DFT results

Compound & Case & Functional & Remark & Initial-state O 1s core-level binding energy shift relative to the O average in the defect-free film [eV] & Change in the atom's initial-state O 1s binding energy on introducing the defect [eV] \\
\hline
amorphous In-Ga-Zn oxide (In:Ga:Zn = 2:1:3) & O atom (bonded to 1 In, 1 Ga and 2 Zn; to 2 In, 1 Ga and 2 Zn without the defect; 3.48 Å from the defect) at interstitial H (charge -1; as H on metal; nearest metals Zn at 1.9 Å, In at 1.9 Å, Zn at 2.1 Å, Zn at 2.2 Å and In at 3.4 Å) & DFT (r2SCAN) & not checked against measurements; a learned potential made the glass; usually not the lowest form at this charge; includes a lasting rearrangement of the glass; without the cell's charged background, about 0.2 eV higher per unit of positive charge; with the core hole its sign may differ & 0.20 & 0.07 \\